Simulation summary

| Compound | Symmetry | Theory | Result |
|---|---|---|---|
| Zn2Pt2Ru5Cu | No. 5 | r2SCAN meta-GGA | average distance from Cu to its 12 nearest neighbors 2.691 Å; average distance from Ru to its 12 nearest neighbors 2.689 Å |
| Zn8CuCo3Mn4 | No. 69 | DFT (PBEsol) | average distance from Cu to its 12 nearest neighbors 2.594 Å |
| Ir4Cu3Ni | Fmm2 | r2SCAN meta-GGA | average distance from Cu to its 12 nearest neighbors 2.643 Å |